First-principles data

compound; system; method; remark; minimum energy thermochemically required for the reaction at 0 K [eV]
LuF⁺ + O + 2e⁻ channel in electron ionization of gaseous LuOF; -; r2SCAN-D4//ωB97X-D3(BJ); not checked against measurements; 12.55
gas-phase dissociative ionization e⁻ + HfCl3(NHMe) → HfCl3⁺ + NHMe + 2 e⁻; -; r2SCAN-D4//ωB97X-D3(BJ); not checked against measurements; 12.01
gas-phase dissociative electron attachment e⁻ + SnCl3(NHMe) → SnCl2(NHMe)⁻ + Cl; -; B2GP-PLYP-D3(BJ)//ωB97X-D3(BJ); not checked against measurements; 0.13
gas-phase dissociative electron attachment e⁻ + PH2Me → PHMe + H⁻; -; CCSD(T)//ωB97X-D3(BJ); not checked against measurements; 2.70
the gas-phase ion-pair formation e⁻ + MoH2F3 → MoH2F2⁺ (rearranged) + F⁻ + e⁻; -; B2GP-PLYP-D3(BJ)//ωB97X-D3(BJ); not checked against measurements; 9.91
gas-phase dissociative ionization e⁻ + SiF4(NMe3) → SiF3(NMe3) + F⁺ + 2 e⁻; -; ωB97M-V//ωB97X-D3(BJ); not checked against measurements; 24.25
gas-phase dissociative electron attachment e⁻ + tBuCl → CH3CCl(CH2)CH3 + H⁻; parent molecule: tert-butyl chloride; B2GP-PLYP-D3(BJ)//ωB97X-D3(BJ); not checked against measurements; 3.71
gas-phase dissociative electron attachment e⁻ + disilazane → SiH3NHSiH2⁻ + H; -; B2GP-PLYP-D3(BJ)//ωB97X-D3(BJ); not checked against measurements; 2.53